Simulation summary

Q: What does r2SCAN give for triclinic Ca₇Y₂O₁₀ (P1̄)?
A: The net magnetic moment μ is 0.00 μ_B/atom.

Q: What does HSE06+D3 give for orthorhombic Pt₆S₅Br₂ (Imm2)?
A: The calculated band gap is 0.00 eV.

Q: What does HSE06 give for tetragonal Be₂GeO₄ (I4̄2d)?
A: The calculated minimum direct energy gap is 6.00 eV.

Task: estimate the r2SCAN result for trigonal Lu₂IrO₆ (P312).
Answer: net magnetic moment μ 0.00 μ_B/atom